compound; space group; functional; result
Rb2TeI6; Fm-3m; r2SCAN+rVV10; bulk modulus 15 GPa
Zr2WSe7; P1; r2SCAN+rVV10; volume 25 Å³ per atom